Computed values

rev-vdW-DF2 run on the reaction MoCl5* + B* → MoCl4* + BCl* on Mo(110) precovered with 23.2 B per nm², 1.12 nm² cell (remark: this method missed its lab check on clean surfaces' barriers; the barrier may be too low, as DFT didn't follow the whole path; DFT didn't follow the whole path) finished: activation barrier with respect to the separately adsorbed reactants = 0.40 eV
optB88-vdW//rev-vdW-DF2 run on elementary step Ru(CH2CHCHCH2)* + O* → Ru(CH2CHCHCH)* + OH* on Ru(10-15) (remark: the same calculation in rev-vdW-DF2 missed its lab check) finished: activation barrier with respect to the separately adsorbed reactants = 1.88 eV
rev-vdW-DF2 run on the reaction H2O* + O* → 2 OH* on Si-terminated tetragonal MoSi2(112) precovered with 14.5 O per nm², 1.24 nm² cell (remark: this method missed its lab check on clean surfaces' barriers; the surface itself rearranges; the layer has a lower arrangement that the search missed; the layer rearranges into a lower form than its reference; may include a further rebuilding of the surface) finished: activation barrier with respect to the separately adsorbed reactants = 0.22 eV
RPBE//rev-vdW-DF2 run on reaction H2* + Cl* → HCl* + H* on Rh(111) precovered with 6.0 I per nm², simulation cell of 1.01 nm² in the surface plane (remark: DFT didn't follow the whole path) finished: activation barrier with respect to the separately adsorbed reactants = 0.99 eV, reverse E_a relative to isolated adsorbed products = 1.00 eV
RPBE//rev-vdW-DF2 run on elementary step SiI* + H* → HI* + Si* on NiSi(111) with mixed Ni/Si termination finished: activation barrier with respect to the separately adsorbed reactants = 1.70 eV
RPBE//rev-vdW-DF2 run on the reaction cyclo[CH(O)CHCHCHCH]* + O* → cyclo[CCHCH(O)CHCH]* + OH* on W(110) finished: activation barrier with respect to the separately adsorbed reactants = 1.70 eV
RPBE//rev-vdW-DF2 run on the reaction Al(CH3)2ClF* + RhF5* → Rh(CH3)F5* + Al(CH3)ClF* on Al/Rh-terminated RhAl(110) (remark: only an estimate, as no saddle converged; further bonds break past the saddle) finished: activation barrier with respect to the separately adsorbed reactants = 1.06 eV
rev-vdW-DF2 run on the reaction MoOCl4* + H* → MoOCl3* + HCl* on Mo/N-terminated β-Mo2N(001) (remark: this method missed its lab check; probably too high; only an estimate, as no saddle converged) finished: activation barrier with respect to the separately adsorbed reactants = 1.21 eV
optB88-vdW//rev-vdW-DF2 run on the reaction Si3H8* + Br* → SiH3SiH2SiH2* + HBr* on Si-terminated C49-TiSi2(021) (axes a < c < b) (remark: the same calculation in rev-vdW-DF2 missed its lab check; an adsorbate has partly split) finished: activation barrier with respect to the separately adsorbed reactants = 1.18 eV
RPBE//rev-vdW-DF2 run on IrF* + H* → Ir* + HF* on Ir(111) (remark: the saddle is only one stage's, and another may be higher; DFT didn't follow the whole path) finished: activation barrier with respect to the separately adsorbed reactants = 1.61 eV
optB88-vdW//rev-vdW-DF2 run on reaction Ni(dmap)* + H* → Ni* + Hdmap* on Ni(111), Hdmap: 1-dimethylamino-2-propanol, dmap: 1-dimethylamino-2-propoxide (remark: the same calculation in rev-vdW-DF2 missed its lab check) finished: activation barrier with respect to the separately adsorbed reactants = 1.72 eV
r2SCAN+rVV10//rev-vdW-DF2 run on the reaction Si3H8* + F* → SiH3SiH2SiH2* + HF* on Si-terminated Mo3Si(110) (remark: the same calculation in rev-vdW-DF2 missed its lab check) finished: activation barrier with respect to the separately adsorbed reactants = 1.76 eV
r2SCAN+rVV10//rev-vdW-DF2 run on reaction Al(C2H5)* + H* → Al* + C2H6* on Al-terminated γ-TiAl(110) (remark: the same calculation in rev-vdW-DF2 missed its lab check; the slab's lower magnetic state isn't used) finished: activation barrier with respect to the separately adsorbed reactants = 2.23 eV
optB88-vdW//rev-vdW-DF2 run on Ir(C2H5)(CO)3* + H* → Ir(CO)3* + C2H6* on IrAl(110) (Al/Ir termination) (remark: the same calculation in rev-vdW-DF2 missed its lab check) finished: activation barrier with respect to the separately adsorbed reactants = 1.01 eV
RPBE//rev-vdW-DF2 run on TiCl4_ad + H_ad → TiCl3_ad + HCl_ad on TiSi(210) (Si-terminated, b < c < a) finished: activation barrier with respect to the separately adsorbed reactants = 1.35 eV
r2SCAN+rVV10//rev-vdW-DF2 run on O* + NH2* → OH* + NH* on Al-terminated Al3Ti(110) (remark: the same calculation in rev-vdW-DF2 missed its lab check) finished: activation barrier with respect to the separately adsorbed reactants = 0.87 eV
optB88-vdW//rev-vdW-DF2 run on elementary step hfac* + NH3* → H(hfac)* + NH2* over Cu(111), Hhfac: hexafluoroacetylacetone (enol), hfac: hexafluoroacetylacetonate (remark: the same calculation in rev-vdW-DF2 missed its lab check; a lower minimum lies just before the saddle) finished: activation barrier with respect to the separately adsorbed reactants = 0.83 eV
optB88-vdW//rev-vdW-DF2 run on reaction Sc(Cp)* + H* → Sc* + CpH* on Al/Sc-terminated Al3Sc(111) (remark: the same calculation in rev-vdW-DF2 missed its lab check; the saddle is only one stage's, and another may be higher; DFT didn't follow the whole path) finished: activation barrier with respect to the separately adsorbed reactants = 2.79 eV
rev-vdW-DF2 run on reaction Ta(N(CH3)2)2(NH)* + H* → Ta(N(CH3)2)(NH)* + HN(CH3)2* on N-terminated ε-TaN(10-11) (remark: this method missed its lab check; the saddle is only one stage's, and another may be higher; DFT didn't follow the whole path) finished: activation barrier with respect to the separately adsorbed reactants = 2.45 eV
optB88-vdW//rev-vdW-DF2 run on elementary step H2O* + Cl* → HCl* + OH* on Co(0001) (remark: the same calculation in rev-vdW-DF2 missed its lab check) finished: activation barrier with respect to the separately adsorbed reactants = 1.17 eV
optB88-vdW//rev-vdW-DF2 run on NH3* + Cl* → NH2* + HCl* on CoSi2(110) (Co/Si termination) (remark: the same calculation in rev-vdW-DF2 missed its lab check) finished: activation barrier with respect to the separately adsorbed reactants = 1.22 eV
rev-vdW-DF2 run on surface reaction AlH(CH3)2* + TaF5* ⟶ AlH(CH3)2F* + TaF4* on the Al-terminated Al3Ta(110) slab (remark: this method missed its lab check) finished: activation barrier with respect to the separately adsorbed reactants = 0.65 eV
optB88-vdW//rev-vdW-DF2 run on surface step H2O* + F* ⟶ HF* + OH* on θ-CuAl2(001) terminated by Al (remark: the same calculation in rev-vdW-DF2 missed its lab check; a lower minimum lies just before the saddle) finished: activation barrier with respect to the separately adsorbed reactants = 0.71 eV
optB88-vdW//rev-vdW-DF2 run on surface reaction NbCl5* + SiH3* ⟶ NbCl4* + SiH3Cl* on the Si-terminated NbSi2(10-12) slab (remark: the same calculation in rev-vdW-DF2 missed its lab check; only an estimate, as no saddle converged; further bonds break past the saddle) finished: activation barrier with respect to the separately adsorbed reactants = 1.48 eV
r2SCAN+rVV10//rev-vdW-DF2 run on H* + WBr2* → HBr* + WBr* on Si-terminated tetragonal WSi2(112) (remark: the same calculation in rev-vdW-DF2 missed its lab check; only an estimate, as no saddle converged) finished: activation barrier with respect to the separately adsorbed reactants = 1.87 eV
rev-vdW-DF2 run on Hf(NH2)I* + H* → Hf(NH2)* + HI* on HfN(100) (Hf/N termination) (remark: this method missed its lab check; the program warned about an electronic state; close to its periodic image, so may depend on the cell's size; freeing the products takes more than this barrier; probably too high; only an estimate, as no saddle converged; a reactant or product has no intact minimum) finished: activation barrier with respect to the separately adsorbed reactants = 2.72 eV
r2SCAN+rVV10//rev-vdW-DF2 run on the reaction NiCl2* + SiCl3* → NiCl* + SiCl4* on Si-terminated NiSi2(111) (remark: the same calculation in rev-vdW-DF2 missed its lab check; a lower minimum lies just before the saddle; only an estimate, as no saddle converged; further bonds break past the saddle) finished: activation barrier with respect to the separately adsorbed reactants = 0.61 eV